* β-ZrF4(100) with one added ZrF4 unit, reaction Zr* + 4 F* + 2 SiI4(g) → ZrF2I2(g) + 2 SiFI3(g) at the added Zr atom (originally bonded to 6 F), 1.54 nm² cell: rev-vdW-DF2//r2SCAN+rVV10 (remark: r2SCAN+rVV10 missed its lab check on which materials etch) energy of the overall reaction per atom removed 1.05 eV
* (111) surface of CaF2, reaction Ca* + 2 F* + 2 SiBr4(g) → Ca vacancy + CaBr2(g) + 2 SiFBr3(g) at a top Ca atom (originally bonded to 7 F), 1.52 nm² supercell: HSE06-D3(BJ)//r2SCAN+rVV10 (remark: r2SCAN+rVV10 missed its lab check on which materials etch) energy of the overall reaction per atom removed 4.82 eV
* ZnF2(101), reaction Zn* + 2 F* + Hhfac(g) → Zn vacancy + ZnF(hfac)(g) + HF(g) at a top Zn atom (originally bonded to 5 F), 1.32 nm² cell: ωB97M-V//r2SCAN+rVV10 (remark: r2SCAN+rVV10 missed its lab check on which materials etch) energy of the overall reaction per atom removed 3.07 eV
* ScF3(100), fivefold site, reaction Sc* + 3 F* + 3 C2H6(g) → Sc vacancy + Sc(C2H5)3(g) + 3 HF(g) at a top Sc atom (originally bonded to 5 F), 1.62 nm² supercell: rev-vdW-DF2//r2SCAN+rVV10 (remark: r2SCAN+rVV10 missed its lab check on which materials etch; includes a rearrangement of the surface; the vacancy's form may be peculiar to r2SCAN+rVV10) energy of the overall reaction per atom removed 12.91 eV
* LiF (bulk) [Fm-3m], etch reaction LiF(s) + 2 N2H4(g) → LiF(N2H4)2(g): ωB97M-V//r2SCAN+rVV10 (remark: only r2SCAN+rVV10 has a lab check's verdict) energy of the overall reaction per atom removed 1.03 eV